Q: What does SevenNet-l3i5 (machine-learned potential) give for Ca4AsPF2 in Pmm2?
A: The G_VRH is 28.14 GPa, the Young's modulus (Voigt–Reuss–Hill average) is 71.01 GPa, the frequency of the highest optical mode at Γ in the computed cell is 292.4 cm^-1, the energy relative to the composition-weighted average of Ca2PF and Ca2AsF in their Pmmn forms is 0.839 meV/atom, the Poisson's ratio (Voigt–Reuss–Hill average) is 0.262 and the polycrystalline longitudinal elastic wave velocity vl is 5.581 km/s.

Task: estimate the DFT-PBEsol result for tetragonal SrZrO2S in P4mm.
Answer: volume 18.1 Å³/atom

Q: What does DFT-PBEsol give for orthorhombic TiRh5 intermetallic in Cmmm?
A: The softest optical mode frequency at q = 0 (negative if unstable) is 143.4 cm^-1.

Task: estimate the RPA@r2SCAN result for NaCl-type magnesium telluride.
Answer: ΔEf -1.06 eV per atom
Experimentally, MgTe (phase not stated) has a formation enthalpy of -50 kcal/mol, or -1.08 eV/atom (298 K).

Q: What does HSE06+D3 give for LuHAt2 in P63/mmc (at 4 GPa)?
A: The calculated bandgap is 2.96 eV.

Q: What does SCAN+rVV10 give for hexagonal SrCo3Ga2 intermetallic in P6/mmm (in the SrIr3Ga2 lattice)?
A: The mean density of states in a window of roughly ±0.2 eV centred on EF is 0.897 states/eV per atom, the electron spin polarization in an energy window around EF is -61.52 % and the largest local spin magnetic moment μ_spin is 1.577 μ_B.

Task: estimate the PET-MAD-S 1.6 (machine-learned potential) result for W3VC4 in Amm2.
Answer: ΔEf -0.29 eV per atom

Q: What does HSE12s give for rhombohedral gold tin antimonide Au2SnSb in R-3m?
A: The calculated bandgap is 0.00 eV.